Simulation summary

| crystal | space group | system | functional | remark | result | observed |
|---|---|---|---|---|---|---|
| ZrO2 | P42/nmc | +3% biaxial strain parallel to (001), zero out-of-plane strain | PBE0@PBE | - | computed band gap 6.26 eV | unstrained ZrO2 (tetragonal, P42/nmc): band gap 5.8 eV |
| NaZnHCl2 | Pmmm | at a pressure of 20 GPa | PBE | - | V/N 13.4 Å3/atom | - |
| Pt6PbSb | P4/mmm | uniaxial strain ∥ [110]: -1.5% | PBE | - | E(ε) − E(0) 1.420 meV/atom; uniaxial stress σ (positive in tension) -1.748 GPa | - |
| NiSnNb2O8 | C2/m | +0.5% biaxial strain in the (001) plane | PBE | doubtful | hole effective mass mh* harmonically averaged over directions 7.180 m_e | - |
| LaAgSTe | P21/c | - | PBE0@PBE | - | computed minimum direct energy gap 2.127 eV | - |
| In2GaN3 | Cm | uniaxial strain ∥ [001]: -1.2% | GFN1-xTB (tight binding) | - | E(ε) − E(0) 0.588 meV/atom; uniaxial stress σ (positive in tension) -0.996 GPa | - |
| Zn2InAl3O8 | Cm | - | MACE-MPA-0 (machine-learned potential) | - | formation energy from the elements -2.28 eV/atom | - |
| MnI2 | P-3m1 | at a pressure of 8 GPa | LDA | not the ground state | wavenumber of the lowest-lying optical phonon at the Brillouin zone centre (negative if imaginary) 93.82 cm⁻¹ | - |
| GeSi9 | I-4m2 | - | PBE | - | bulk modulus 86 GPa | - |
| Cd2Mg6S5Se3 | P3m1 | - | PBEsol | - | V/N 24.4 Å3/atom | - |
| Zr3Sn3N8 | P-6 | - | PBE | doubtful | average ε∞ 6.367 | - |
| PdRuSi | P-62m | (0001) biaxial strain, ε = +1% | PBEsol | - | lattice parameter along the a axis 6.296 Å; lattice constant c 3.614 Å; volumetric mass density 9.459 g/cm³; mean distance to the closest neighbouring atom 2.420 Å; shortest Ru–neighbor distance in the first coordination shell 2.367 Å; longest Ru–X distance (X = first-shell neighbor) 2.434 Å | - |